r2SCAN meta-GGA run on Co6BP (C2) finished: field gradient Vzz (B) = 0.44 ×10²¹ V/m², field gradient's asymmetry (B) = 0.31, quadrupole coupling size (B) = 0.430 MHz, highest NQR line (B) = 0.219 MHz, field gradient Vzz (P) = -1.96 ×10²¹ V/m², field gradient's asymmetry (P) = 0.82
r2SCAN meta-GGA run on Y5Rh4Zn (P4/mmm, tetragonal) finished: field gradient Vzz (Zn) = 2.63 ×10²¹ V/m², field gradient's asymmetry (Zn) = 0.00, quadrupole coupling size (Zn) = 7.75 MHz, highest NQR line (Zn) = 2.32 MHz